DFT results

| Compound | System | Functional | Remark | O 1s BE (vs. E_vac of the adsorbate-free surface, one-point calibration to experiment) [eV] | EB(O 1s) − EB(substrate O 1s) [eV] |
|---|---|---|---|---|---|
| amorphous HfO2 surface with OH at an areal density of 6.7 nm⁻² | surface O atom (bonded to H and Hf, and to Si of the adsorbate; 1.3 Å below the adsorbate-free surface's top heavy atom) beside intact adsorbed SiH2, adsorbed at an areal density of 0.84/nm² | HSE06 ΔSCF on r²SCAN+rVV10 geometries | its lab check passed, but had no case like this; one small patch, and a learned potential made the glass; at best metastable, as a reacted form is lower; a bond of the surface opens | 537.01 | 2.66 |
| clean a-Al2O3 slab | surface O atom (bonded to 2 Al; 3.7 Å below the adsorbate-free surface's top heavy atom) beside reacted EtOH (split into C2H5O (on Al) and H (on O)), adsorbed at an areal density of 0.90/nm² | HSE06 ΔSCF on r²SCAN+rVV10 geometries | one small patch, and a learned potential made the glass; other products may be lower | 535.47 | -1.36 |
| hydroxylated wurtzite-phase ZnO(10-10) carrying 3.0 terminal and 3.0 bridging OH with 3.0 co-adsorbed H2O per nm² | surface O atom (bonded to H and Zn, and to In of the adsorbate; accepting an H bond from O; 0.1 Å above the adsorbate-free surface's top heavy atom) beside the adsorbed product of the step O-H* + InMe3 → O-InMe2* + CH4, adsorbed at an areal density of 0.75/nm² | HSE06 ΔSCF on r²SCAN+rVV10 geometries | its lab check passed, but had no case like this; the product may have lower forms | 536.61 | 1.66 |
| hydroxylated (-111) surface of monoclinic ZrO2 with 4.5 bridging OH groups per nm² | surface O atom (bonded to Zr, and to Ti of the adsorbate; accepting an H bond from O; 0.4 Å above the adsorbate-free surface's top heavy atom) beside the adsorbed product of the step O-H* + Ti(NMe2)4 → O-Ti(NMe2)3* + HNMe2, adsorbed at an areal density of 0.75/nm² | PBEsol ΔSCF on r²SCAN+rVV10 geometries | its lab check passed, but had no case like this; the product may have lower forms | 534.70 | -0.13 |